Compound  System  Functional  Remark  Result
amorphous SiO2 surface with 4.1 OH groups per nm²  band of the symmetric Si-O stretch of O bonded to two Si (mixed with the rock of CH3 bonded to Si; motion of the slab's own bonds; 2 modes per cell) at the reacting site after the step O-H* + O-SiMe2(NMe2)* → (O)2SiMe2* + HNMe2 (earlier: SiMe2(NMe2)2 binds at O-H and loses NMe2 as HNMe2), 1.5 nm² supercell  PBEsol  not checked against measurements; one small patch, and a learned potential made the glass; the product may have lower forms; less sure, as it couples to atoms that were held; rough, from few k-points  integrated IR absorption intensity per cell, summed over both in-plane polarisations 190 km/mol
adsorbate-free β-Si3N4(0001) surface  band of the N-C stretch of CH2 bonded to C and N (mixed with the N-C stretch of CH3 bonded to N; the highest in wavenumber of 4 such; one mode per cell) at the reacting site after the step Hf(NEtMe)4 → Hf(NEtMe)3* + NEtMe*, 1.5 nm² supercell  rev-vdW-DF2  not checked against measurements; the product may have lower forms  out-of-plane IR intensity per cell 0.2 km/mol
H–Si(111) (one Si–H bond per surface Si)  band of the rock of CH3 bonded to Si (mixed with the antisymmetric Si-C stretch of CH3 bonded to Si; the lower in wavenumber of 2 such; 2 modes per cell) at the reacting site after the step Si-H* + SiMe3(NMe2) → Si-SiMe3* + HNMe2, 1.2 nm² supercell  rev-vdW-DF2  not checked against measurements; the product may have lower forms  out-of-plane IR intensity per cell 0.0 km/mol
amorphous InGaZnO4 surface with 6.9 OH groups per nm²  band of the O-H stretch of weakly hydrogen-bonded OH bonded to Ga and In (one mode per cell) at the reacting site after the step O-SiH2(NEt2)* + H2O → O-SiH2(OH)* + HNEt2 (earlier: SiH2(NEt2)2 binds at O-H and loses NEt2 as HNEt2), 1.2 nm² supercell  PBEsol  not checked against measurements; one small patch, and a learned potential made the glass; the product may have lower forms; rough, from few k-points  integrated IR absorption intensity per cell, summed over both in-plane polarisations 240 km/mol
amorphous HfO2 surface with 6.7 OH groups per nm²  band of the bend of OH bonded to two Hf (the highest in wavenumber of 4 such; one mode per cell) at the reacting site after the step O-H* + HfCl4 → O-HfCl3* + HCl, 1.2 nm² supercell  PBEsol  not checked against measurements; one small patch, and a learned potential made the glass; the product may have lower forms; rough, from few k-points  integrated IR absorption intensity per cell, summed over both in-plane polarisations 20 km/mol